First-principles data

formula	method	remark	result
Zr5Te4(100)/Y3Ge4(001) junction	r²SCAN+rVV10	-	separation work 0.989 J m-2; shortest interfacial contact distance 2.71 Å; work function of Zr5Te4 minus that of Y3Ge4 0.632 eV
TmIn3(111)/rhombohedral CuAlO2(11-20) junction, lattice match 3	r²SCAN+rVV10	this method failed a lab check: work of separation	separation work 1.19 J m-2
K2S3(110)/Rb2S3(110) junction	r²SCAN+rVV10	-	separation work 0.543 J m-2; shortest interfacial contact distance 3.16 Å; interface dipole 0.265 eV
Al(100)/HfGe2(010) junction, lattice match 4	r²SCAN+rVV10	-	separation work 2.32 J m-2; shortest interfacial contact distance 2.75 Å; work function of Al minus that of HfGe2 0.457 eV
P42/mnm RuO2(101) on C2/m AlWO4(20-1)	r²SCAN+rVV10	this method failed a lab check: work of separation	separation work 0.781 J m-2
YSi(111)/Bi2TeO5(100) junction, lattice match 2	r²SCAN+rVV10	this method failed a lab check: work of separation	separation work 1.55 J m-2
I41/amd CaCrO4(100) on R3m InSe(0001)	r²SCAN+rVV10	-	separation work 0.285 J m-2; shortest interfacial contact distance 3.07 Å; interface dipole 0.0580 eV
CsH(100)/monoclinic BiVO4(010) junction	r²SCAN+rVV10	-	separation work 0.500 J m-2; shortest interfacial contact distance 1.89 Å; interface dipole -1.90 eV
PrB6(111)/TiN(100) junction	r²SCAN+rVV10	-	separation work 1.16 J m-2; shortest interfacial contact distance 1.60 Å; work function of PrB6 minus that of TiN 1.21 eV
Pnnm CuSe2(010) on Cmcm CaTi2O4(001)	r²SCAN+rVV10	-	separation work 1.76 J m-2; shortest interfacial contact distance 2.83 Å; work function of CuSe2 minus that of CaTi2O4 2.46 eV
P6/mmm SrPd5(0001) on P-6m2 InSe(0001)	r²SCAN+rVV10	this method failed a lab check: work of separation	separation work 1.20 J m-2
Fm-3m TiN(100) on P-3m1 CaCd2P2(0001)	r²SCAN+rVV10	this method failed a lab check: work of separation	separation work 0.748 J m-2
Ca3BN3(100)/TiO2(110) (P42/mnm) junction	r²SCAN+rVV10	-	separation work 2.02 J m-2; shortest interfacial contact distance 1.73 Å; interface dipole -3.15 eV
Cs(110)/PbF2(110) junction	r²SCAN+rVV10	this method failed a lab check: work of separation	separation work 0.447 J m-2
Ru2Si(001)/NdS(100) junction	r²SCAN+rVV10	-	separation work 2.19 J m-2; shortest interfacial contact distance 2.35 Å; work function of Ru2Si minus that of NdS 2.26 eV
I4/mmm In(101) on P6/mmm YB2(10-11)	r²SCAN+rVV10	-	separation work 1.85 J m-2; shortest interfacial contact distance 2.36 Å; work function of In minus that of YB2 0.716 eV
BiO2(100)/AlGaN2(100) [wurtzite (11-20)] junction	r²SCAN+rVV10	-	separation work 1.34 J m-2; shortest interfacial contact distance 1.88 Å; interface dipole -1.67 eV
RuO2(101)/Ba2NF(10-14) junction	r²SCAN+rVV10	this method failed a lab check: work of separation	separation work 1.54 J m-2
Se(10-10)/trigonal SiO2(10-10) junction	r²SCAN+rVV10	-	separation work 0.470 J m-2; shortest interfacial contact distance 1.93 Å; interface dipole -1.66 eV
P-3m1 MgO2H2(0001) on F-43m CdS(111)A	r²SCAN+rVV10	-	separation work 0.152 J m-2; shortest interfacial contact distance 2.50 Å; interface dipole -0.110 eV
Te(10-10)/LaSF(001) junction	r²SCAN+rVV10	-	separation work 0.307 J m-2; shortest interfacial contact distance 3.17 Å; interface dipole -0.197 eV
I-42d ZnSnP2(100) on I41/amd TiO2(112)	r²SCAN+rVV10	-	separation work 0.672 J m-2; shortest interfacial contact distance 2.02 Å; interface dipole -0.399 eV
I4/mcm Ta2Si(101) on R-3 CaSnO3(01-12)	r²SCAN+rVV10	this method failed a lab check: work of separation	separation work 2.23 J m-2
Hf2Si(001)/TiC(100) junction, lattice match 2	r²SCAN+rVV10	-	separation work 3.89 J m-2; shortest interfacial contact distance 2.18 Å; work function of Hf2Si minus that of TiC -0.391 eV